m-zirconium oxide, molybdenum interstitial (Mo_i) by G₀W₀@r²SCAN + r²SCAN relaxation energies (remark: a lower state may be missing; less sure for a partly filled d or f shell; an unsure finite-size correction; the host's gap may be too narrow; not converged with the cell's size; not checked against measurements) → (+6/+5) charge transition level above the VBM 0.57 eV, (+5/+4) charge transition level above the VBM 1.58 eV, (+4/+3) charge transition level above the VBM 1.94 eV